First-principles data

amorphous In-Zn oxide (In:Zn = 2:1), In atom (neighbours O at 2.01, 2.01, 2.05 and 2.08 Å; nearest metal In at 3.06 Å; 2.52 Å from the defect) at an O vacancy (charge +2; the missing O was bonded to 4 In; nearest metals In at 2.4 Å, In at 2.5 Å, In at 2.5 Å, In at 2.7 Å and Zn at 3.5 Å); DFT-r2SCAN (remark: not checked against measurements; a learned potential made the glass; without the cell's charged background, about 0.2 eV higher per unit of positive charge; with the core hole its sign may differ); initial-state In 1s binding-energy shift (relative to its element's mean in the defect-free film) -0.05 eV; initial-state In 1s binding-energy shift (relative to the same atom without the defect) 0.49 eV
amorphous HfO$_2$ with a surface fluorine density of 6.7 nm⁻², C atom (bonded to 3 H and C; 0.5 Å above the adsorbate-free surface's top heavy atom) of intact adsorbed AlEt3, coverage 0.84 × 10¹⁴ cm⁻²; r2SCAN+rVV10 (remark: one small patch, and a learned potential made the glass; the surface is metastable, as it has a lower form); bond length C-H 1.09 Å; bond length C-C 1.54 Å
H/Ge(110) at a coverage of one H on every top-layer Ge atom, etch step (*Ge)(*GeH)2Ge• + NF3(g) → (*Ge)(*GeH)2GeF + NF2(g) (the dangling bond taking F from NF3), 1.36 nm² supercell; transition-state theory on rev-vdW-DF2//r2SCAN+rVV10 (remark: r2SCAN+rVV10 missed its lab check on barriers; semilocal DFT tends to lower or remove radicals' barriers); log10 of the rate of crossing the barrier in s⁻¹ (from the gas at 1 Torr, per free site, 25 °C) 3.7; log10 of the rate of crossing the barrier in s⁻¹ (from the gas at 1 Torr, per free site, 250 °C) 3.5; log10 of the rate of crossing the barrier in s⁻¹ (from the gas at 1 Torr, per free site, 600 °C) 3.5
4H-silicon carbide, complex formed by a fluorine interstitial defect and a silicon antisite on the carbon site (F$_{\mathrm{i}}$–Si$_{\mathrm{C}}$), 4H polytype, charge 0, spin 1/2, on the hexagonal site of C, about Cs symmetry, nucleus: Si with 3 C at 1.84 to 1.91 Å, 1 F at 2.07 Å and 1 Si at 2.22 Å, 2.22 Å from the atom with the most spin; DFT-HSE06 (remark: this charge is never the stable one); net spin on the atom (in its Voronoi cell) 0.082 electrons; net s spin on the atom (in its PAW sphere) 0.006 electrons; net p spin on the atom (in its PAW sphere) 0.040 electrons; net d spin on the atom (in its PAW sphere) 0.006 electrons
non-crystalline Ga-Zn oxide of metal composition Ga:Zn = 5:1, O atom (bonded to 3 Ga; 2.61 Å from the defect) at interstitial H (charge -1; as H on metal; nearest metals Ga at 1.5 Å, Zn at 2.1 Å, Ga at 2.5 Å, Ga at 2.8 Å and Ga at 2.9 Å); DFT-r2SCAN (remark: such values missed their lab check; a learned potential made the glass; usually not the lowest form at this charge); quadrupole coupling C_Q of ¹⁷O 5.15 MHz; field-gradient asymmetry η 0.19
tetragonal (P42/nmc) ZrO2 with Y on 3.12% of the cation sites and H on 1.56% of the anion sites, stress-free, one quasi-random Zr31YO63H cell; r2SCAN+rVV10 (remark: not checked against measurements); Hill bulk modulus 191 GPa; Hill shear modulus 77 GPa
amorphous oxide with a metal composition of In:Ga:Zn = 1:3:2, O atom (bonded to 2 Ga and 2 Zn; 2.50 Å from the defect) at an O vacancy holding two H (charge 0; as two H on metals; the missing O was bonded to 1 Ga and 3 Zn; nearest metals Zn at 1.7 Å, Zn at 2.0 Å, Ga at 2.3 Å, Zn at 2.9 Å and Ga at 3.2 Å); DFT-r2SCAN (remark: not checked against measurements; a learned potential made the glass; with the core hole its sign may differ); initial-state O 1s binding-energy shift (relative to its element's mean in the defect-free film) 0.79 eV; initial-state O 1s binding-energy shift (relative to the same atom without the defect) -0.19 eV
Y-O bond breaking by H$_2$O$_2$(aq), without O-O scission, in Y$_2$O$_3$ modeled as an YCl$_2$(H$_2$O)-OY(OH)$_2$(H$_2$O) cluster, 3 additional explicit water molecules, 1 M etchant, pathway in which the metal first binds the incoming group; PBE0-D3(BJ)/SMD//B3LYP-D4 (remark: this method missed its lab check; includes the metal's uptake of water; the metal may hold too few waters; forms with a further bridge, which can be much lower, were left out); Gibbs energy of the first transition state relative to the separated reactants (Y-O forms, 25 °C) -65.1 kJ/mol; Gibbs energy of the second intermediate relative to the separated reactants (with the bond whole and a new group other than water on the metal, 25 °C) -95.9 kJ/mol; Gibbs energy of the third transition state relative to the separated reactants (Y-O breaks and H transfer, 25 °C) -58.7 kJ/mol; Gibbs energy of the product complex relative to the separated reactants (25 °C) -73.2 kJ/mol
metal-ferroelectric-metal stack of (111)-oriented Pca2_1 Hf$_{0.5}$Zr$_{0.5}$O$_2$ and Pt(111) electrodes at zero bias, 6 cation planes thick, ordered alloy, fcc Pt strained to fit the film, abrupt single-domain model, polarization counted from cubic fluorite, with 1/2 O removed and 1/2 N added for each outermost cation at its top interface, polarized away from the top interface, planes counted from the interface that the polarization points away from; r2SCAN+rVV10 (remark: not checked against measurements); mean cation Bader charge in cation plane 1 2.58 e; mean cation Bader charge in cation plane 2 2.67 e; mean cation Bader charge in cation plane 3 2.67 e; mean cation Bader charge in cation plane 4 2.67 e; mean cation Bader charge in cation plane 5 2.67 e; mean cation Bader charge in cation plane 6 2.57 e
a free-standing (001) film of 6 cation layers cut from monoclinic (P21/c) ZrO2, 2×1 cell, bare, doped with 1 Si for Zr per 54 Å² cell, dopants in the second cation layer; r2SCAN on r2SCAN+rVV10 geometries (remark: not checked against measurements); solution energy (taking up α-cristobalite and giving off monoclinic ZrO2) 0.787 eV per Si; change on doping in the vacuum-level step (face near the dopants minus far face) -0.25 eV
MoBr4 adsorbed on Si-terminated Mo3Si(110) precovered with 3.7 N(CH3)2 per nm², 1.35 nm² cell; RPBE//rev-vdW-DF2 (remark: the same calculation in rev-vdW-DF2 missed its lab check on clean surfaces; the layer rearranges into a higher form than its reference, and a lower one may exist; the search may have missed a lower arrangement of the layer); adsorption energy (negative if bound) 0.87 eV
PF$_3$ adsorbate on a Ni/Si-terminated NiSi(010) slab (bulk axes b < a < c); optB88-vdW//rev-vdW-DF2 (remark: the same calculation in rev-vdW-DF2 missed its lab check); adsorption energy (negative if bound) -1.04 eV; formation energy (against HF(g), PH3(g) and H2(g)) -2.58 eV
the reaction Al(CH3CH(CH2)CH3)3* → Al(CH3CH(CH2)CH3)2* + CH3CH(CH2)CH3* on Al-terminated θ-CuAl2(001) precovered with 1.6 dmap per nm², 1.83 nm² cell, dmap: 1-dimethylamino-2-propoxide; harmonic transition-state theory on rev-vdW-DF2 (remark: this method missed its lab check on clean surfaces' barriers; the layer rearranges into a higher form than its reference, and a lower one may exist; an adsorbed state may be short-lived; it may split as it lands; the surface itself rearranges; may be too fast, as any rise to the separated fragments isn't counted); log10 of the forward rate constant in s⁻¹ (200 °C) 7.1; log10 of the forward rate constant in s⁻¹ (300 °C) 7.8; log10 of the forward rate constant in s⁻¹ (400 °C) 8.4
interstitial O near the interface of SiO2 on Si(001), 0.4 Å into the Si from interface 1, bonded to 2 Si at charge +2, bonded to 2 Si at charge -2; DFT-HSE06 (remark: one site in one model; one charge is only metastable; includes a wider rearrangement of the stack; the defect moves or rebonds away from this site; its depth differs with its charge; this method missed its lab check); transition level above valence band of amorphous SiO2 (+2/0) 2.26 eV; transition level below conduction band of amorphous SiO2 (+2/0) 5.21 eV; transition level above valence band of Si (+1/0) -2.58 eV; transition level below conduction band of Si (+1/0) 3.71 eV; transition level above valence band of amorphous SiO2 (+1/0) 1.02 eV; transition level below conduction band of amorphous SiO2 (+1/0) 6.46 eV
beta-gallium oxide in C2/m, selenium-for-oxygen substitution (Se$_{\mathrm{O}}$), 4-fold Ga-coordinated O site, mean distance 2.01 Å, total magnetic moment 0 μB for q = +4 and 1 μB for q = +3, metastable configuration for q = +3; DD-r2SCAN (remark: it has rearranged away from the named sites; one charge is never the lowest (negative U); an unsure charge correction; the host also self-traps holes; from an extrapolated curve; such barriers missed their lab check, and real ones can be far lower); Marcus capture barrier (hole capture at charge +3) 0.05 eV
chlorine-passivated Si$_{0.5}$Ge$_{0.5}$(100)-2×1 surface (one Cl on each dimer atom), Cl atom (in CH3AlCl; bonded to Al) of reacted AlMe2Cl (split into CH3AlCl2 (with Cl from the slab, on Cl) and CH3 (on Si)), coverage 0.82 × 10¹⁴ cm⁻²; HSE06 ΔSCF on r2SCAN+rVV10 geometries (remark: its lab check passed, but had no case like this; one random arrangement of the alloy; other products may be lower); core-level Cl 2p3/2 binding energy (from the vacuum level of the adsorbate-free surface, calibrated to one measured line) 204.22 eV
6-atom bismuth cluster supported on β-Si$_3$N$_4$(10$\bar{1}$0) bearing 4.5 NH$_2$ and 4.5 NH per square nanometre, lowest-energy structure found, unreacted with the surface; rev-vdW-DF2 (remark: the same calculation in r2SCAN+rVV10 missed its lab check); binding energy per atom against isolated adatoms (positive if bound) 2.02 eV; energy to detach one atom as an isolated adatom 2.51 eV; binding energy per atom against free atoms (positive if bound) 2.36 eV; energy to split into adsorbed clusters of 4 and 2 atoms 0.81 eV; energy to split into adsorbed clusters of 3 and 3 atoms 1.59 eV
product complex of the gas-phase abstraction Cu(dmap)2 + OH → Cu(CH3N(CH3)CHCH(CH3)O)(dmap) + H2O, singlet; dmap: 1-dimethylamino-2-propoxide; PW6B95-D3(BJ)//ωB97X-D3(BJ) (remark: not checked against measurements); enthalpy at 298 K relative to the separated reactants -192.8 kJ/mol
rhodium (Rh) in Fm$\bar{3}$m, ledge along [001] on the (110)-oriented surface, vicinal model: unreconstructed (650), single-height steps, terrace width = 14.7 Å; DFT-PBEsol (remark: rough, as it depends on the slab's thickness; such dipoles came out smaller than the few measured ones); step dipole moment per period (positive if it lowers the work function) 0.018 D
decomposition of surface-bound SiCl$_2$OCH$_3$ to surface-bound SiClOCH$_3$ and Cl on Si-terminated ZrSi$_2$(021) (c < a < b); harmonic transition-state theory on RPBE//rev-vdW-DF2; log10 of the forward rate constant in s⁻¹ (200 °C) 2.0; log10 of the forward rate constant in s⁻¹ (300 °C) 3.8; log10 of the forward rate constant in s⁻¹ (400 °C) 5.2; log10 of the backward rate constant in s⁻¹ (300 °C, per site at unit coverages) -0.2
bare hexagonal La2O3(0001), band of the antisymmetric La-O stretch of O bonded to three La and Mo (mixed with the La-O stretch of O bonded to La and Mo; 2 modes per cell) at the reacting site after the step MoO2Cl2 → MoO2Cl* + Cl*, 1.2 nm² cell; DFT-PBEsol (remark: such values missed their lab check in r2SCAN+rVV10; the product may have lower forms; less sure, as it couples to atoms that were held); harmonic wavenumber (intensity-weighted mean) 483 cm-1
AlP in F-43m, in tension along [110], other stresses relaxed; HSE06 on r2SCAN geometries (remark: on a coarse k-mesh that may miss the band edges); band gap (at r2SCAN's highest stress) 0.32 eV
near-interfacial O_i defect in an a-HfO$_2$/a-In$_2$O$_3$ stack, a-In$_2$O$_3$ side, 6.8 Å from interface 1, nearest neighbors 1 In and 2 O (q = +2), 4 In (q = -2); DFT-HSE06 (remark: one site in one model; the defect moves or rebonds away from this site); net spin moment (charge state 0) 0.00 μB; length of the O atom's shortest bond, to In (charge state 0) 2.047 Å; intrinsic atomic orbital (IAO) charge of the O atom (charge state 0) -0.84 e
clean (110) surface of tungsten, C atom (bonded to H and 2 C; one of 2 alike) of intact adsorbed MgCp2, coverage 0.88 × 10¹⁴ cm⁻²; RPBE ΔSCF on r2SCAN+rVV10 geometries (remark: its lab check passed, but had no case like this; partly dissociated, with a bond stretched by over 18%); core-level C 1s binding energy (from the Fermi level, calibrated to one measured line) 284.27 eV